Calculated properties

According to ωB97M-V//ωB97X-D3(BJ), the gas-phase addition MoO2F2 + CH4 → Mo(CH3O)(OH)F2 (remark: not checked against measurements) has a H(products) − H(reactants) at 298 K of 125.5 kJ mol⁻¹, a Gibbs free energy of reaction at 100 °C and 1 bar of 161.3 kJ mol⁻¹, a Gibbs free energy of reaction at 200 °C and 1 bar of 171.6 kJ mol⁻¹, a Gibbs free energy of reaction at 300 °C and 1 bar of 181.9 kJ mol⁻¹ and a Gibbs free energy of reaction at 400 °C and 1 bar of 192.1 kJ mol⁻¹. At the ωB97M-V//ωB97X-D3(BJ) level, the gas-phase reaction Si(CH3)3(OCH3) + Si(OH)(OSiH3)3 → Si(OH)(CH3)3 + Si(OCH3)(OSiH3)3 (second reactant: a molecular model of a lone silanol; surface modeled: silica) (remark: not checked against measurements) shows a H(products) − H(reactants) at 298 K of -1.1 kJ mol⁻¹, a Gibbs free energy of reaction at 100 °C and 1 bar of -0.9 kJ mol⁻¹, a Gibbs free energy of reaction at 200 °C and 1 bar of -0.7 kJ mol⁻¹, a Gibbs free energy of reaction at 300 °C and 1 bar of -0.6 kJ mol⁻¹ and a Gibbs free energy of reaction at 400 °C and 1 bar of -0.4 kJ mol⁻¹. At the r2SCAN-D4//PBE0-D3(BJ) level, the gas-phase reaction Rh(acac)(cod) → Rh(cyclo[CH2CH2CHCHCH2CHCHCH])(acac) + H (acac: acetylacetonate, cod: 1,5-cyclooctadiene) (remark: not checked against measurements) shows a 298 K enthalpy of reaction of 350.4 kJ mol⁻¹. At the RPBE//PBE0-D3(BJ) level, the gas-phase reaction Nb(N(CH3)2)5 → Nb(N(CH3)2)4 + N(CH3)2 (remark: not checked against measurements) shows a 298 K enthalpy of reaction of 130.8 kJ mol⁻¹. At the RPBE//PBE0-D3(BJ) level, the gas-phase reaction MoHCp(CO)3 → MoH(CO)3 + Cp (remark: not checked against measurements) shows a 298 K enthalpy of reaction of 402.2 kJ mol⁻¹. According to ωB97M-V//ωB97X-D3(BJ), the vapor-phase conversion of TiI4 to Ti(CH3N(CH3)NH)I3 by protonolysis with (CH3)2NNH2 (byproduct HI) (remark: this method missed its lab check on transition metals' reaction enthalpies) has a H(products) − H(reactants) at 298 K of -26.4 kJ mol⁻¹, a Gibbs free energy of reaction at 100 °C and 1 bar of -24.2 kJ mol⁻¹, a Gibbs free energy of reaction at 200 °C and 1 bar of -23.9 kJ mol⁻¹, a Gibbs free energy of reaction at 300 °C and 1 bar of -23.8 kJ mol⁻¹ and a Gibbs free energy of reaction at 400 °C and 1 bar of -23.9 kJ mol⁻¹. At the ωB97M(2)//PBE0-D3(BJ) level, the gas-phase reaction Ru(CO)5 → Ru(CO)4 + CO (remark: the same calculation in ωB97M-V missed its lab check) shows a 298 K enthalpy of reaction of 138.5 kJ mol⁻¹. According to PBE0-D3(BJ)//ωB97X-D3(BJ), the ligand redistribution MoOF4(g) + AlH(CH3)2(g) → MoH(O)F3(g) + Al(CH3)2F(g) (remark: not checked against measurements) has a H(products) − H(reactants) at 298 K of -80.9 kJ mol⁻¹. According to PBE0-D3(BJ), the gas-phase reaction SiH3Me → SiHMe + H2 has a molar enthalpy of reaction, Δ_rH_m, at 298 K of 247.1 kJ mol⁻¹ and an entropy change of the reaction at 298 K and 1 bar of 136 J/(mol K). At the r2SCAN-D4//PBE0-D3(BJ) level, the gas-phase reaction CO → C + O (remark: not checked against measurements) shows a 298 K enthalpy of reaction of 1058.4 kJ mol⁻¹. According to ωB97M(2)//PBE0-D3(BJ), the gas-phase reaction Mg(OMe)2 → MgH(OMe) + HCHO (remark: not checked against measurements) has a molar enthalpy of reaction, Δ_rH_m, at 298 K of 185.0 kJ mol⁻¹. At the PBE0-D3(BJ) level, the gas-phase reaction Si(CH3)3(OC(CH3)(CHC(CH3)(O))) → Si(CH3)(OC(CH3)(CHC(CH3)(O))) + C2H6 (remark: not checked against measurements) shows a 298 K enthalpy of reaction of 143.7 kJ mol⁻¹ and a Δ_rS(298 K, 1 bar) of 132 J/(mol K). At the ωB97M-V//ωB97X-D3(BJ) level, the ligand redistribution MoOF4(g) + BH3(g) → MoH(O)F3(g) + BH2F(g) (remark: not checked against measurements) shows a H(products) − H(reactants) at 298 K of -41.8 kJ mol⁻¹, a Gibbs free energy of reaction at 100 °C and 1 bar of -52.9 kJ mol⁻¹, a Gibbs free energy of reaction at 200 °C and 1 bar of -55.8 kJ mol⁻¹, a Gibbs free energy of reaction at 300 °C and 1 bar of -58.6 kJ mol⁻¹ and a Gibbs free energy of reaction at 400 °C and 1 bar of -61.3 kJ mol⁻¹. At the ωB97M-V//ωB97X-D3(BJ) level, the ligand redistribution Si(OCH3)4(g) + BH3(g) → SiH(OCH3)3(g) + BH2OCH3(g) (remark: not checked against measurements) shows a H(products) − H(reactants) at 298 K of -32.9 kJ mol⁻¹, a Gibbs free energy of reaction at 100 °C and 1 bar of -46.1 kJ mol⁻¹, a Gibbs free energy of reaction at 200 °C and 1 bar of -49.9 kJ mol⁻¹, a Gibbs free energy of reaction at 300 °C and 1 bar of -53.7 kJ mol⁻¹ and a Gibbs free energy of reaction at 400 °C and 1 bar of -57.6 kJ mol⁻¹. According to ωB97M-V//PBE0-D3(BJ) in PySCF, the gas-phase reaction SiHMe(OEt)2 → SiH2Me(OEt) + MeCHO (remark: not checked against measurements) has a molar enthalpy of reaction, Δ_rH_m, at 298 K of 179.7 kJ mol⁻¹. At the ωB97M(2)//PBE0-D3(BJ) level, the gas-phase reaction Ru(dmpd)2 → Ru(CH3C(CH2)CHC(CH2)CH2)(dmpd) + H (dmpd: 2,4-dimethylpentadienyl) (remark: not checked against measurements) shows a 298 K enthalpy of reaction of 390.9 kJ mol⁻¹.